First-principles data

HCN(ads) → CH(ads) + N(ads) on NbSi<sub>2</sub>(10-12) (Si termination, Cl precoverage 3.9 nm⁻²), supercell area of 1.53 nm²; harmonic transition-state theory on optB88-vdW//rev-vdW-DF2 (remark: the same calculation in rev-vdW-DF2 missed its lab check on clean surfaces' barriers; the barrier may be far too high, as the path may not begin at the reactant's lowest pose); log10(k<sub>f</sub>/s⁻¹) at 200 °C 1.3; log10(k<sub>f</sub>/s⁻¹) at 300 °C 3.4; log10(k<sub>f</sub>/s⁻¹) at 400 °C 4.9; 300 °C reverse rate constant per site at unit coverages, log10(k/s⁻¹) -6.3
reaction Rh(hfac)(CO)2* + O* → Rh(CO)2* + CF3C(O)2CHC(CF3)O* on Rh(100), hfac: hexafluoroacetylacetonate; harmonic transition-state theory on r2SCAN+rVV10//rev-vdW-DF2 (remark: the same calculation in rev-vdW-DF2 missed its lab check on barriers; only an estimate, as no saddle converged); log10 of the forward reaction rate per site in s⁻¹ at unit coverages and 200 °C -1.5; log10 of the forward reaction rate per site in s⁻¹ at unit coverages and 300 °C 1.0; log10 of the forward reaction rate per site in s⁻¹ at unit coverages and 400 °C 2.8; 300 °C reverse rate constant per site at unit coverages, log10(k/s⁻¹) 9.3
the reaction cyclo[CCHCH(O)CHCH]* + O* → cyclo[CCCHCH(O)CH]* + OH* on Ir(100); harmonic transition-state theory on optB88-vdW//rev-vdW-DF2 (remark: the same calculation in rev-vdW-DF2 missed its lab check on barriers); log10 of the forward reaction rate per site in s⁻¹ at unit coverages and 200 °C 0.9; log10 of the forward reaction rate per site in s⁻¹ at unit coverages and 300 °C 3.0; log10 of the forward reaction rate per site in s⁻¹ at unit coverages and 400 °C 4.5; 300 °C reverse rate constant per site at unit coverages, log10(k/s⁻¹) 2.4
bond-breaking step that turns adsorbed Hf(NH<sub>2</sub>)I into adsorbed Hf(NH<sub>2</sub>) plus iodine adatom on Hf/N-terminated HfN(100); harmonic transition-state theory on rev-vdW-DF2 (remark: this method missed its lab check on barriers; close to its periodic image, so may depend on the cell's size; no saddle was found on the path); log10(k<sub>f</sub>/s⁻¹) at 200 °C 3.6; log10(k<sub>f</sub>/s⁻¹) at 300 °C 5.4; log10(k<sub>f</sub>/s⁻¹) at 400 °C 6.6; 300 °C reverse rate constant per site at unit coverages, log10(k/s⁻¹) 13.1